DFT results

solid In(dmap)2(Me), molecular crystal, space group P-1, Z = 2 in the primitive cell, hypothetical structure based on the Ga analogue by rev-vdW-DF2 -> mean In-O bond length 2.102 Å, mean In-C bond length 2.163 Å, mean In-N bond length 2.400 Å, shortest intermolecular O-H contact 2.24 Å, shortest intermolecular C-H contact 2.82 Å, shortest intermolecular H-H contact 2.31 Å
amorphous In-Ga-Zn oxide (In:Ga:Zn = 1:1:4) by r2SCAN (remark: a learned potential made the glass) -> mean In-O bond length 2.178 Å, mean Ga-O bond length 1.863 Å, mean Zn-O bond length 2.005 Å, mean coordination number of In 5.33, mean coordination number of Ga 4.10, mean coordination number of Zn 4.14